First-principles data

In2SnO5 (Cmcm) was studied in PBEsol, where its direction-averaged hole mass m<sub>h</sub> (harmonic mean) equals 1.130 m_0, its Hill shear modulus equals 50.51 GPa, its polycrystalline Young's modulus (Hill) equals 136.3 GPa, its Poisson's ratio ν<sub>H</sub> in the Hill approximation equals 0.349 and its polycrystalline longitudinal elastic wave velocity v<sub>l</sub> equals 5.896 km/s.
The (110) surface of Ti2Al3 (P4/m) (13.3 Å film) was studied in r2SCAN, where its average nearest-neighbor distance ⟨d<sub>NN</sub>⟩ equals 2.722 Å, its film thickness t from the outermost nuclear positions equals 12.38 Å and its minimum nearest-neighbour distance equals 2.680 Å.
Within r2SCAN, Ni substituting for Co in Cr2CoGaO6 (R3) (14.3% Ni) is found to have a total magnetic moment per cell of 55 Bohr magnetons and a maximum site-projected spin moment of 2.496 Bohr magnetons.
InAlS<sub>3</sub> (C2/m) was studied in GW (G₀W₀@PBEsol), where its calculated electronic band gap equals 2.72 eV.
A (101)-oriented surface of LaAgF<sub>4</sub> (P4/mmm) (13.2 Å thick) was studied in HSE06, where its calculated smallest valence-to-conduction band gap at the same k-point equals 4.907 eV.
A (110)-oriented surface of NH<sub>4</sub>At (P-43m) (12.3 Å thick) was studied in r2SCAN, where its E<sub>vac</sub> − E<sub>VBM</sub> equals 5.13 eV.
Ti substituting for Cr in a sheet of CrI3 (1 in 8) was studied in HISS, where its E<sub>vac</sub> − E<sub>VBM</sub> equals 6.79 eV.
TiRu<sub>3</sub>O<sub>8</sub> (P2/m) was studied in r2SCAN, where its electronic density of states near the Fermi level (within about 0.4 eV) equals 0.582 states/eV per atom.
The (100) surface of Hg4ZnS5 (I-4m2) (6.1 Å film) was studied in PBEsol, where its surface energy γ equals 0.32 J/m^2.
A neutral Si-on-C antisite (site 1 of 2) in Si6C (R3m) (42-atom cell) was studied in HISS, where its electronic density of states near the Fermi level (within about 0.4 eV) equals 0.008 states/eV per atom.
ordered Hf<sub>0.5</sub>Ti<sub>0.5</sub>Se<sub>1.5</sub>Te<sub>0.5</sub> (P2<sub>1</sub>/m) was studied in r2SCAN+D3(BJ), where its unit-cell parameter a equals 6.424 Å, its b-axis length equals 3.697 Å and its lattice parameter c equals 12.60 Å.
Within HSE06, zinc replacing copper in PtPd<sub>6</sub>Cu (P4/mmm) (sublattice concentration 1/4) (remark: doubtful: it includes the strain energy of another functional's geometry) is found to have a ΔE<sub>sub</sub> of -1.50 eV.